Computed values

## Ag₂CdO₄ (space group I4₁/amd, #141)
r²SCAN results
magnetic moment: 0.00 μB/atom

## Cr₃C (space group Pnma, #62)
r²SCAN results
magnetic moment: 0.01 μB/atom

## Sc₃SbTe₂ (space group R3̄m, #166)
r²SCAN results
magnetic moment: 0.00 μB/atom

## Bi₂Mn₁₃Ga₄Si₂O₂₈ (space group C2/m, #12)
r²SCAN+U results
remark: the magnetic order is undecided
magnetic moment: 0.10 μB/atom

## Ca₄Rh₇Sb₆ (space group Im3̄m, #229)
r²SCAN results
magnetic moment: 0.00 μB/atom

## Ag₂MgGeSe₂S₂ (space group C2, #5)
r²SCAN results
magnetic moment: 0.00 μB/atom

## MgZn₂₆O₂₇ (space group F4̄3m, #216)
HSE06 results
magnetic moment: 0.00 μB/atom

## HfZrTi₂As₂ (space group I4mm, #107)
r²SCAN results
magnetic moment: 0.00 μB/atom

## Ta₃Cr₃N (space group Fd3̄m, #227)
r²SCAN+rVV10 results
magnetic moment: 0.11 μB/atom

## rock-salt MgS (space group Fm3̄m, #225)
r²SCAN+rVV10 results
magnetic moment: 0.00 μB/atom

## weberite-type La3TaO7 (space group Cmcm)
B3LYP results
magnetic moment: 0.00 μB/atom

## CuNbO₃ (space group Cmcm, #63)
HSE06 results
magnetic moment: 0.00 μB/atom